A Ga atom (bonded to 4 O at 1.82 to 1.87 Å) (the higher in coupling of 2 such) in amorphous indium gallium oxide with an atomic In:Ga ratio of 1:5 (no defects, quench #3) was studied in HSE06 on r²SCAN geometries (remark: such values missed their lab check; a learned potential made the glass), where its quadrupole coupling C_Q of ⁷¹Ga equals 12.8 MHz.

Within HSE06-D3(BJ)//r²SCAN+rVV10 with a ωB97M-V cluster correction, the reaction Si-H* + Zr(NEtMe)4 → Si-NEtMe* + ZrH(NEtMe)3 (ligand's swap with surface hydrogen) on Si(100)-(2×1), with one H on each dimer atom (1.18 nm² cell) (remark: not checked against measurements; crowded by its periodic images; the saddle covers only part of the step) is found to have an activation barrier (from the adsorbed state) of 0.93 eV, a transition-state energy (relative to the separated reactants) of -0.04 eV and a reverse barrier (from the adsorbed products) of 0.78 eV.

Within transition-state theory on HSE06-D3(BJ)//r²SCAN+rVV10 with a CCSD(T) cluster correction, the reaction O-H* + O-GeMe3* → (O)2GeMe2* + CH4 (later ligand exchange; following O-H* + GeMe4 → O-GeMe3* + CH4; the grafted Ge is bonded to one O of the surface) on amorphous SiO₂ surface with 4.1 OH groups per square nanometer (simulation box cross-sectional area: 1.45 nm2) (remark: r2SCAN+rVV10 missed its lab check on barriers; one patch of a glass that a learned potential made) is found to have a log10 of the rate constant of crossing the barrier in s⁻¹ (100 °C) of -19.8, a log10 of the rate constant of crossing the barrier in s⁻¹ (200 °C) of -13.1, a log10 of the rate constant of crossing the barrier in s⁻¹ (300 °C) of -8.7 and a log10 of the rate constant of crossing the barrier in s⁻¹ (400 °C) of -5.7.

Within DD-PBE0 on HSE06 geometries, the F–La complex (F_O–La_Hf) in ordered Hf₀.₅Zr₀.₅O₂ (space group Pc, no. 7) (polar orthorhombic phase, Hf and Zr in alternate (001) planes, charge -1, spin 1/2, on the O site with 1 Hf and 2 Zr at a mean 2.11 Å, about C1 symmetry, nucleus: La with 7 O at 2.21 to 2.82 Å and 1 F at 2.44 Å, part of the defect, 3.83 Å from the atom with the most spin) is found to have a net spin on the atom (in its Voronoi cell) of 0.003 electrons.

Within rev-vdW-DF2, the reaction WOCl4* → WOCl3* + Cl* on Si-terminated tetragonal WSi2(112) precovered with 6.4 Cl per nm² (1.24 nm² cell) (remark: this method missed its lab check on clean surfaces' barriers; the surface itself rearranges; the layer has a lower arrangement that the search missed; may include a further rebuilding of the surface; only an estimate, as no saddle converged) is found to have an activation barrier from the adsorbed reactant of 0.70 eV.

substitutional Sc on one Si site 2.5 Å below the Si-terminated (112) surface of tetragonal MoSi₂ was studied in BEEF-vdW on rescaled rev-vdW-DF2 geometries (remark: the same calculation in rev-vdW-DF2 missed its lab check on pure metals), where its substitution energy (Sc taken from solid Sc, Si returned to solid Si) equals 0.71 eV and its segregation energy (from the like site 4.4 Å deep, negative if this site is favored) equals -0.19 eV.

Within RPBE on r²SCAN geometries, Cr migration by the interstitial mechanism in TaB2 (space group P6/mmm) (remark: not checked against measurements) is found to have a migration barrier (within the (001) plane) of 2.41 eV, a migration barrier (in all three dimensions) of 2.89 eV, a solution energy at the highest saddle (against bulk Cr) of 8.66 eV, an energy of the true interstitial above the lowest form, where it takes a host atom's site of 1.54 eV and a migration barrier as a true interstitial, never resting on a host atom's site of 0.88 eV.

Within transition-state theory on HSE06-D3(BJ) on r²SCAN+rVV10 geometries, a single S atom on free-standing monolayer hexagonal BN with a one-ring nanopore of six missing atoms, rimmed by 6 atoms each with one H (remark: not checked against measurements; bonds of the sheet break open; the atom probably desorbs more easily than it passes; rough, by a factor of ten or more; no tunnelling) is found to have a log10 of the rate of crossing the barrier through the sheet in s⁻¹ (from where it lands, 25 °C) of -24.8 and a log10 of the rate of crossing the barrier through the sheet in s⁻¹ (from where it lands, 400 °C) of -4.1.

Within DFT-r2SCAN, O vacancy in the vicinity of the a-SiO₂/a-HfO₂ interface (model no. 2) (1.2 Å into the amorphous SiO2 from interface 1, total charge 0, reaction: Si-Si + HF → Si-F + H-Si) (remark: one path at one site in one model; an end point may not be fully relaxed; may include a change elsewhere in the stack; the reactants have a lower arrangement; the products have a lower arrangement; only H's modes are counted; not checked against measurements) is found to have a zero-point correction to the forward barrier (with hydrogen) of -0.140 eV, a zero-point correction to the forward barrier (with deuterium) of -0.099 eV, a zero-point correction to the reverse barrier (with hydrogen) of -0.107 eV, a zero-point correction to the reverse barrier (with deuterium) of -0.076 eV, a zero-point correction to the reaction energy (with hydrogen) of -0.033 eV and a zero-point correction to the reaction energy (with deuterium) of -0.023 eV.

A C atom (bonded to 3 H and C; C-C 1.47 Å) of intact adsorbed acetylacetone (enol) on AlN (0001) face with adsorbed fluorine (F/top-layer Al atomic ratio = 0.75) (θ = 1.00 nm⁻²) was studied in PBEsol ΔSCF on r²SCAN+rVV10 geometries (remark: not checked against measurements; the slab has an unscreened polarization field; a bond of the surface opens), where its core-level C 1s binding-energy shift (relative to C bonded to 3 H and C in gaseous Hacac, 1.50 Å from its heavy neighbour) equals -0.30 eV.

the aqueous reaction Si(OH)₂F-NHSiH₃ + H₂F₃⁻ (Si–N scission, SiN_x cluster model) (with 3 extra explicit water molecules and 1 M etchant, via an associative route) was studied in LC-ωPBE-D3(BJ)/SMD//B3LYP-D4 (remark: this method missed its lab check; ωB97M-V's Si-N barriers are far below those from measured etch rates), where its Gibbs energy barrier at 25 °C (largest rise from the reactants or any minimum reached first) equals 51.7 kJ/mol and its log10 of the Eyring rate per bond in s⁻¹ (25 °C, 1 mol/L of etchant) equals 3.7.

indium cluster (n = 5) on a bare TaC(100) substrate (adsorbed without reacting with the surface) was studied in RPBE (remark: the same calculation in r2SCAN+rVV10 missed its lab check), where its energy of the heaped or upright form less the flat-lying form equals 0.22 eV.

Within PW6B95-D3(BJ)//ωB97X-D3(BJ), the exchange reaction WH₂Cl₃(g) + AlH₃(g) → WH₃Cl₂(g) + AlH₂Cl(g) (remark: not checked against measurements; a structure keeps a stray imaginary mode; strong spin-orbit coupling is left out) is found to have a reaction enthalpy at 298 K of -54.3 kJ/mol.

Within PBEsol on HSE06 geometries, Ir on In's site in bixbyite In2O3 (space group Ia-3) (charge +1, spin 1/2, on the In site with 6 O at a mean 2.18 Å, about Ci symmetry) is found to have a net spin on all the In atoms of 0.03 electrons, a net spin on all the Ir atoms of 0.62 electrons and a net spin on all the O atoms of 0.35 electrons.

The band of the antisymmetric deformation of CH3 bonded to two Rh (the lower in wavenumber of 2 such; one mode per cell) at the reacting site after the step OMe* → O* + CH3* (earlier: OMe is adsorbed alone) on bare Rh(111) (1.0 nm² cell) was studied in DFT-PBEsol (remark: such values missed their lab check in r2SCAN+rVV10; the product may have lower forms), where its harmonic wavenumber equals 1152 cm-1.

the aqueous cleavage of the Si-N bond of Si(OH)2F-NHSiH3 (a cluster model of silicon nitride) by HF with H3PO4 (3 further explicit waters, etchant at 1 mol/L, its parts already together, associative path) was studied in ωB97M-V/SMD//B3LYP-D4 (remark: this method missed its lab check; the change with temperature is unreliable; ωB97M-V's Si-N barriers are far below those from measured etch rates), where its Gibbs energy barrier at 80 °C (largest rise from the reactants or any minimum reached first) equals 63.4 kJ/mol, its log10 of the Eyring rate per bond in s⁻¹ (80 °C, 1 mol/L of preassociated etchant) equals 3.5, its Gibbs energy barrier at 160 °C (largest rise from the reactants or any minimum reached first) equals 82.1 kJ/mol and its log10 of the Eyring rate per bond in s⁻¹ (160 °C, 1 mol/L of preassociated etchant) equals 3.1.